DFT results

Task: estimate the CCSD(T)//ωB97X-D3(BJ) result for the gas-phase EI fragmentation pathway AlCl(NH<sub>3</sub>) + e⁻ → [AlCl]⁺ + NH<sub>3</sub> + 2e⁻ (remark: not checked against measurements).
Answer: 0 K thermochemical limit for the reaction 9.68 eV

Q: What does r²SCAN-D4/SMD//B3LYP-D4 give for the aqueous cleavage of the Ge-Si bond of Ge(SiH3)F2-SiH3 (a cluster model of SiGe) by F⁻ (3 further explicit waters, etchant at 1 mol/L, associative path) (remark: this method missed its lab check)?
A: The ΔG(separated reactants → reactant complex) at 25 °C is 22.7 kJ mol⁻¹, the Gibbs free energy of the first transition state (Ge-F bond formation) relative to the separated reactants at 25 °C is 35.3 kJ mol⁻¹, the ΔG(INT1, adduct) at 25 °C relative to separated reactants is 4.6 kJ mol⁻¹, the ΔG<sub>TS2</sub> relative to the free reactants (Ge-O bond forming, T = 25 °C) is 57.4 kJ mol⁻¹, the ΔG of the second intermediate vs. separated reactants (adduct, 25 °C) is 52.9 kJ mol⁻¹ and the ΔG(TS3, Ge–Si cleavage) vs. separated reactants at 25 °C is 124.8 kJ mol⁻¹.

Q: What does r²SCAN+rVV10//rev-vdW-DF2 give for CH<sub>2</sub>N on Al/Ni-terminated NiAl(110) (remark: the same calculation in rev-vdW-DF2 missed its lab check)?
A: The formation energy relative to CH<sub>4</sub>(g), NH<sub>3</sub>(g) and H<sub>2</sub>(g) is 1.32 eV.

Task: estimate the rev-vdW-DF2 result for atomic Br adsorbed on Si-terminated C54-TiSi2(111).
Answer: shortest Br–Si bond length between adsorbate and surface 2.41 Å and shortest Br–Ti bond length between adsorbate and surface 2.86 Å

Q: What does RPBE give for Ta (tantalum metal) (space group Im-3m) (stretched along [211], otherwise unconstrained)?
A: The true tensile stress σ at ε = 15% is 13.9 GPa, the true tensile stress σ at ε = 16.2% is 13.9 GPa and the true tensile stress σ at ε = 16.6% is 13.9 GPa.

Q: What does r²SCAN ΔSCF on r²SCAN+rVV10 geometries give for an O atom (bonded to 3 Ir of the surface) of reacted N2O (split into N2 (on Ir) and O (on Ir)) on bare Ir(111) (coverage 0.98 per nm²) (remark: other products may be lower)?
A: The O 1s core-level binding energy relative to E<sub>F</sub> (calibrated against one experimental peak) is 530.13 eV.

Q: What does LDA give for polar orthorhombic (Pca21) ZrO2 with Sn on 12.5% of the cation sites (stress-free, one quasi-random Zr28Sn4O64 cell) (remark: not checked against measurements)?
A: The cell length a is 5.222 Å, the lattice constant b is 5.012 Å and the cell length c is 5.035 Å.

Q: What does RPBE give for a substitutional Si atom in Ru (ruthenium metal) (remark: the same calculation in PBEsol missed its lab check)?
A: The relaxation volume is -1.0 Å^3, the slope of the defect formation energy versus biaxial strain in the (001) plane (tensile positive) is 44 meV/% and the formation energy change per unit tensile strain under [100] uniaxial stress is 16 meV/%.